DFT results

rock-salt GeS (space group Fm-3m) (at 15 GPa) was studied in GGA-PBEsol, where its calculated electronic band gap equals 0.00 eV. Measurements on GeS (Pnma) at ambient pressure find a band gap of 1.6 eV.
iridium tungsten oxide (IrWO₅) (space group Amm2) was studied in r2SCAN+D3(BJ)-ATM, where its calculated electronic band gap equals 0.00 eV.
silicon-XII was studied in AM05, where its calculated electronic band gap equals 0.00 eV. When Si (Fd-3m) is measured, the band gap is 1.11 eV (300 K).
Within WC, hafnium silicate (space group Cmmm) is found to have a calculated electronic band gap of 1.75 eV. In the lab, HfSiO4 (amorphous) shows a band gap of 6.0 eV.